Computed values

model 2 of the a-HfO2/a-SiO2 interface with a nearby oxygen vacancy, 1.8 Å into the amorphous HfO2 from interface 1, total charge 0, reaction: among the atoms of the O vacancy + H2, a step that breaks Hf-O, Hf-O, Hf-H, Hf-H, Hf-O and Hf-O and forms Hf-H, Hf-H, Hf-O and Hf-H by r²SCAN + harmonic transition-state theory (remark: one path at one site in one model; a more direct path may be much lower; only H's modes are counted, with one too many at the saddle; no tunnelling; not checked against measurements) → KIE (kH/kD) of the forward reaction at 125 °C 1.4, KIE (kH/kD) of the forward reaction at 400 °C 1.1, kinetic isotope effect on the reverse rate constant, kH/kD, at 125 °C 1.1, kinetic isotope effect on the reverse rate constant, kH/kD, at 400 °C 1.0
dangling bond on an As atom bonded to three Ga, near the HfO2–GaAs(110) interface, 1.2 Å into the GaAs from interface 2, the lower (110) face of GaAs against HfO2, total charge 0, reaction: As-H → bare As + H in a nearby bond by r²SCAN + harmonic transition-state theory (remark: one path at one site in one model; the bonds that change differ from those named; only H's modes are counted; no tunnelling; not checked against measurements) → KIE (kH/kD) of the forward reaction at 125 °C 2.8, KIE (kH/kD) of the forward reaction at 400 °C 1.9, kinetic isotope effect on the reverse rate constant, kH/kD, at 125 °C 2.7, kinetic isotope effect on the reverse rate constant, kH/kD, at 400 °C 1.9
an O vacancy near the interface of Al2O3 on GaN(0001), 4.8 Å into the amorphous Al2O3 from interface 1, the Ga face, (0001), of GaN against Al2O3, total charge +2, reaction: H in the O vacancy + H on a nearby anion → the vacancy + H2 by r²SCAN + harmonic transition-state theory (remark: one path at one site in one model; only H's modes are counted, with one too many at the saddle; no tunnelling; not checked against measurements) → KIE (kH/kD) of the forward reaction at 125 °C 2.8, KIE (kH/kD) of the forward reaction at 400 °C 1.7, kinetic isotope effect on the reverse rate constant, kH/kD, at 125 °C 1.7, kinetic isotope effect on the reverse rate constant, kH/kD, at 400 °C 1.5
an N dangling bond (backed by two Ga and one Al) near the interface of Si3N4 on the polar faces of Al0.25Ga0.75N, 0.8 Å into the Al0.25Ga0.75N from interface 2, the N face, (000-1), of Al0.25Ga0.75N against Si3N4, total charge 0, reaction: N-H + H′2 → N-H′ + HH′ by r²SCAN + harmonic transition-state theory (remark: one path at one site in one model; more than one step, with one saddle converged; only H's modes are counted; no tunnelling; not checked against measurements) → KIE (kH/kD) of the forward reaction at 125 °C 4.0, KIE (kH/kD) of the forward reaction at 400 °C 2.4, kinetic isotope effect on the reverse rate constant, kH/kD, at 125 °C 4.1, kinetic isotope effect on the reverse rate constant, kH/kD, at 400 °C 2.4
an O vacancy near the interface of SiO2 on the polar faces of GaN, 6.1 Å into the amorphous SiO2 from interface 1, the Ga face, (0001), of GaN against SiO2, total charge +1, reaction: Si-H-Si → Si-Si + H on a nearby anion by r²SCAN + harmonic transition-state theory (remark: one path at one site in one model; more than one step, with one saddle converged; only H's modes are counted; no tunnelling; not checked against measurements) → KIE (kH/kD) of the forward reaction at 125 °C 1.7, KIE (kH/kD) of the forward reaction at 400 °C 1.5
V_O near the Al2O3/Al0.25Ga0.75N(0001) interface, 4.8 Å into the amorphous Al2O3 from interface 1, the Ga face, (0001), of Al0.25Ga0.75N against Al2O3, total charge +2, reaction: H in the O vacancy + H on a nearby anion → the vacancy + H2 by r²SCAN + harmonic transition-state theory (remark: one path at one site in one model; only H's modes are counted, with one too many at the saddle; no tunnelling; not checked against measurements) → KIE (kH/kD) of the forward reaction at 125 °C 2.8, KIE (kH/kD) of the forward reaction at 400 °C 1.7, kinetic isotope effect on the reverse rate constant, kH/kD, at 125 °C 1.7, kinetic isotope effect on the reverse rate constant, kH/kD, at 400 °C 1.5
Si dangling bond (backed by one Ge, one O and one Si) near the interface of HfO2/SiO2 on Si0.5Ge0.5(001) strained to Si, 0.4 Å into the Si0.5Ge0.5 from interface 4, the lower (001) face of Si0.5Ge0.5 against SiO2, total charge 0, reaction: Si-H + H′2 → Si-H′ + HH′ by r²SCAN + harmonic transition-state theory (remark: one path at one site in one model; only H's modes are counted; no tunnelling; the same calculation in HSE06 missed its lab check) → KIE (kH/kD) of the forward reaction at 125 °C 2.2, KIE (kH/kD) of the forward reaction at 400 °C 2.1